formula & space group & functional & shear modulus [GPa] & Young's modulus [GPa] & Poisson ratio & density [g/cm³] & hydrostatic bulk modulus [GPa] & universal anisotropy index \\
\hline
YBi$_2$RuO$_8$ (yttrium bismuth ruthenium oxide) & No. 65 & r²SCAN & 63.2 & 165 & 0.31 & 7.37 & 139 & 2.0 \\
Pt3AlB & R-3c & r²SCAN & 56.0 & 155 & 0.38 & 15.2 & 216 & 1.5 \\
InGeF7 & P21 & r²SCAN & 37.2 & 90.5 & 0.21 & 4.84 & 50.4 & 2.6 \\
C10H12Nd2O14 & P-1 & r2SCAN+rVV10 & 14.8 & 38.8 & 0.31 & 2.90 & 30.4 & 1.9 \\